Simulation summary

Crystal & Symmetry & System & Functional & Remark & Highest phonon wavenumber at q = 0 (without LO–TO splitting) [cm⁻¹] \\
\hline
trigonal B₆P₂AsSb₃ & P3m1, no. 156 & - & PET-MAD-S 1.6 (machine-learned potential) & without LO-TO splitting & 767 \\
KLa2NbO6 & C2/m & -1.5% biaxial strain in the (010) plane & HSE & without LO-TO splitting & 825 \\
tetragonal BaSr₂In & I4/mmm, no. 139 & - & HSE & without LO-TO splitting & 103 \\
hexagonal YNbN₂ & P6₃/mmc, no. 194 & - & PET-OMAD-S (machine-learned potential) & without LO-TO splitting & 635 \\